{"formula": "flat-constrained layered hexagonal ZnO with 2.08% S substitution on the anion sublattice", "case": "σ = 0, Zn₄₈O₄₇S supercell", "xc": "DFT (PBEsol)", "remark": "not checked against measurements", "ΔE vs. wurtzite (B4) [meV per formula unit]": 128.0}
{"formula": "layered hexagonal (held flat) AlN with Ga on 16.7% of the cation sites and Lu on 16.7% of the cation sites", "case": "stress-free, one quasi-random Al32Ga8Lu8N48 cell", "xc": "HSE06 on r2SCAN+rVV10 geometries", "remark": "not checked against measurements", "ΔE vs. wurtzite (B4) [meV per formula unit]": 239.2}
{"formula": "layered hexagonal (held flat) AlN with Mg on 12.5% of the cation sites and Zr on 12.5% of the cation sites, with the dopants confined to every second basal plane", "case": "stress-free, Al36Mg6Zr6N48 cell", "xc": "DFT (PBEsol)", "remark": "not checked against measurements", "ΔE vs. wurtzite (B4) [meV per formula unit]": 116.8}
{"formula": "planar-constrained hexagonal h-GaN with 16.7% of the cations replaced by Zn and 16.7% by Ge", "case": "cell and ions relaxed to zero stress, single Ga₃₂Zn₈Ge₈N₄₈ SQS cell", "xc": "r2SCAN+rVV10", "remark": "not checked against measurements", "ΔE vs. wurtzite (B4) [meV per formula unit]": 460.3}
{"formula": "planar-constrained hexagonal h-GaN with 12.5% of the cations replaced by Be and 12.5% by Ge", "case": "cell and ions relaxed to zero stress, single Ga₃₆Be₆Ge₆N₄₈ SQS cell", "xc": "r2SCAN+rVV10", "remark": "not checked against measurements", "ΔE vs. wurtzite (B4) [meV per formula unit]": 458.9}
{"formula": "rock salt AlN with Zn on 8.33% of the cation sites and Ge on 8.33% of the cation sites", "case": "stress-free, one quasi-random Al40Zn4Ge4N48 cell", "xc": "HSE06 on r2SCAN+rVV10 geometries", "remark": "the same calculation in r2SCAN+rVV10 missed its lab check", "ΔE vs. wurtzite (B4) [meV per formula unit]": 394.6}
{"formula": "planar-constrained hexagonal h-GaN with 25% of the cations replaced by Be and 25% by Si", "case": "cell and ions relaxed to zero stress, single Ga₂₄Be₁₂Si₁₂N₄₈ SQS cell", "xc": "r2SCAN+rVV10", "remark": "not checked against measurements", "ΔE vs. wurtzite (B4) [meV per formula unit]": 485.6}
{"formula": "planar-constrained hexagonal h-GaN with 4.17% of the cations replaced by Zn and 4.17% by Ge", "case": "cell and ions relaxed to zero stress, single Ga₄₄Zn₂Ge₂N₄₈ SQS cell", "xc": "DFT (PBEsol)", "remark": "not checked against measurements", "ΔE vs. wurtzite (B4) [meV per formula unit]": 457.1}